Calculated properties

According to HSE06 hybrid DFT, V_O + N near the interface of a-HfO2 on a-InGaZn4O7 (1.0 Å into the amorphous HfO2 from interface 1) (remark: one site in one model) has an integrated spin density in charge state +4 of 1 μB, a closest-neighbor bond length of the N atom, to O, charge state +4 of 1.269 Å, an intrinsic atomic orbital (IAO) partial charge of N in charge state +4 of 0.07 e and a Hirshfeld spin moment of the N atom carrying the most spin, charge state +4 of 0.46 μB.

At the HSE06 hybrid DFT level, oxygen interstitial close to the amorphous HfO2/amorphous In3GaZn2O8 interface (1.4 Å into the amorphous HfO2 from interface 2, bonded to 2 Hf + 1 O at charge 0, bonded to 2 Hf + 1 Zn at charge -2) (remark: one site in one model) shows an integrated spin density in charge state 0 of 0.00 μB, a shortest bond length of the O atom, to O, charge state 0 of 1.434 Å and an intrinsic atomic orbital (IAO) partial charge of O in charge state 0 of -0.39 e.

According to HSE06 hybrid DFT, a Ge monovacancy near the interface between GeO2 and Ge(001) (0.9 Å into the Ge from interface 1, at a site bonded to 2 Ge + 2 O) (remark: one site in one model) has an integrated spin density in charge state -3 of 1 μB, a smallest O-Ge spacing across the vacancy for defect charge -3 of 1.82 Å and a Hirshfeld spin moment of the Ge atom carrying the most spin, charge state -3 of 0.16 μB.

According to HSE06 hybrid DFT, interstitial O near the Si2N2O/Si(001) interface (1.8 Å into the Si from interface 2, bonded to 2 Si at charge 0, bonded to 2 Si at charge -2) (remark: one site in one model) has an integrated spin density in charge state -1 of 1 μB, a closest-neighbor bond length of the O atom, to Si, charge state -1 of 1.695 Å, an intrinsic atomic orbital (IAO) partial charge of O in charge state -1 of -0.93 e and a Hirshfeld spin moment of the Si atom carrying the most spin, charge state -1 of 0.18 μB.

According to HSE06 hybrid DFT, an O vacancy near the interface of HfSiO4 on Si(001) (7.1 Å into the amorphous HfSiO4 from interface 1, the upper (001) face of Si against HfSiO4, at a site bonded to 2 Hf + 1 Si) (remark: one site in one model) has an integrated spin density in charge state +1 of 1 μB, a smallest Si-Hf spacing across the vacancy for defect charge +1 of 3.35 Å and a Hirshfeld spin moment of the Si atom carrying the most spin, charge state +1 of 0.47 μB.

At the HSE06 hybrid DFT level, interstitial H near the interface of amorphous Al2O3 on ZnO(11-20) (2.3 Å into the ZnO from interface 1, bonded to 1 O at charge +1, bonded to 2 Zn at charge -1) (remark: one site in one model) shows an integrated spin density in charge state +1 of 0.00 μB, a closest-neighbor bond length of the H atom, to O, charge state +1 of 0.969 Å and an intrinsic atomic orbital (IAO) partial charge of H in charge state +1 of 0.33 e.

At the HSE06 hybrid DFT level, an O vacancy near the interface of HfO2 on Ge(001) (3.5 Å into the amorphous HfO2 from interface 2, the lower (001) face of Ge against HfO2, at a site bonded to 3 Hf) (remark: one site in one model; the defect moves or rebonds away from this site) shows an integrated spin density in charge state 0 of 0.00 μB and a d_min(Hf–Hf) across the vacancy, q = 0 of 3.37 Å.

At the HSE06 hybrid DFT level, interstitial H near the interface of pseudomorphic Ge on Si(001) (6.8 Å into the Si from interface 1, bonded to 2 Si at charge +1, bonded to 1 Si at charge -1) (remark: one site in one model) shows an integrated spin density in charge state +1 of 0.00 μB, a closest-neighbor bond length of the H atom, to Si, charge state +1 of 1.584 Å and an intrinsic atomic orbital (IAO) partial charge of H in charge state +1 of -0.14 e.